Q: What does r2SCAN+rVV10 give for rhombohedral SrCr(BO₃)₂ (space group R3̄)?
A: The calculated bandgap energy is 0.16 eV.

Q: What does HSE06 give for monoclinic La₂CuAuSe₄ (space group P2/c)?
A: The calculated bandgap energy is 1.79 eV.

Q: What does HSE06 give for orthorhombic SrBeNCl (space group Cmce)?
A: The calculated bandgap energy is 3.04 eV.

Q: What does PBE give for hexagonal MnCuP (space group P6̄2m)?
A: The calculated bandgap energy is 0.00 eV.

Q: What does r²SCAN give for orthorhombic YPtHg (space group Pnma)?
A: The calculated bandgap energy is 0.00 eV.

Task: estimate the HSE06 result for hexagonal BaCa₂F₆ (space group P6₃/mcm).
Answer: calculated bandgap energy 8.67 eV

Task: estimate the r2SCANh result for hexagonal CsXeF₃ (space group P6₃/mmc).
Answer: calculated bandgap energy 2.56 eV

Q: What does r2SCAN+rVV10 give for tetragonal water (H₂O) (space group I4₁/amd) (non-spin-polarized)?
A: The calculated bandgap energy is 6.16 eV.
When H2O (ice, P63/mmc) is measured, the optical gap is 7.4 eV (ultraviolet absorption edge).

Task: estimate the r²SCAN result for monoclinic MoCrB₈ (space group P2/m).
Answer: calculated bandgap energy 0.00 eV

Q: What does r²SCAN give for NaLi2AlH6 (space group Pc)?
A: The calculated bandgap energy is 3.70 eV.

Task: estimate the HSEsol result for tetragonal Be₅Ga₄B₆S₂₀ (space group I4̄).
Answer: calculated bandgap energy 3.07 eV

Q: What does r2SCAN+rVV10 give for Ba2Ca(BO3)2 (space group C2/m)?
A: The calculated bandgap energy is 5.43 eV.

Q: What does r2SCAN+U give for tetragonal Rb₂CrBr₄ (space group I4/mmm)?
A: The calculated bandgap energy is 2.74 eV.

Task: estimate the r²SCAN result for orthorhombic PtGeS (space group Pmn2₁).
Answer: calculated bandgap energy 0.16 eV

Task: estimate the r²SCAN result for tetragonal Y₂Ni₂In (space group P4/mbm).
Answer: calculated bandgap energy 0.00 eV

Q: What does r²SCAN give for rhombohedral Ca₅La₃As₆ (space group R3)?
A: The calculated bandgap energy is 0.00 eV.

Q: What does r²SCAN give for orthorhombic LiAlSeBr₂ (space group C222)?
A: The calculated bandgap energy is 4.29 eV.

Task: estimate the HSE06 result for orthorhombic PdGeF₈ (space group Imm2).
Answer: calculated bandgap energy 2.77 eV

Task: estimate the r2SCAN+rVV10 result for Eu(OH)2Cl (space group P21/m).
Answer: calculated bandgap energy 0.61 eV

Task: estimate the DD-RSH-CAM with spin-orbit coupling result for trigonal Hf₂N₂S (space group P3̄m1).
Answer: calculated bandgap energy 1.89 eV

Q: What does PBE give for trigonal In₂ZrF₆ (space group P3̄m1)?
A: The calculated bandgap energy is 2.33 eV.

Task: estimate the r²SCAN result for cubic MoGa₄ (space group F4̄3m).
Answer: calculated bandgap energy 0.00 eV

Q: What does r²SCAN give for trigonal Rb₃AuBrF₃ (space group P3m1)?
A: The calculated bandgap energy is 3.20 eV.

Task: estimate the HSE06 result for hexagonal Cs₃GaTe₃ (space group P6̄2m).
Answer: calculated bandgap energy 2.70 eV

Task: estimate the r2SCAN+U result for monoclinic K₂ScCrO₄ (space group P2/m).
Answer: calculated bandgap energy 3.11 eV

Q: What does an optimally tuned hybrid with spin-orbit coupling give for pre-perovskite PbTiO3 (space group I4/m)?
A: The calculated bandgap energy is 3.67 eV.

Q: What does r²SCAN give for orthorhombic NaCuOF (space group Pmmm)?
A: The calculated bandgap energy is 0.00 eV.

Q: What does HSE06 give for monoclinic TlNbOBr₄ (space group C2)?
A: The calculated bandgap energy is 1.78 eV.

Q: What does HSE06 give for trigonal BaCa₂Br₆ (space group P3̄1m)?
A: The calculated bandgap energy is 5.96 eV.

Task: estimate the HSE06 result for tetragonal MnSn₂Te₃ (space group P4/nmm).
Answer: calculated bandgap energy 0.34 eV

Task: estimate the DD-r2SCANH with spin-orbit coupling result for monoclinic K₃NBr₆ (space group C2/m).
Answer: calculated bandgap energy 3.99 eV

Task: estimate the r²SCAN result for rhombohedral Y₂Rh₅B₂ (space group R3̄m) (non-spin-polarized).
Answer: calculated bandgap energy 0.00 eV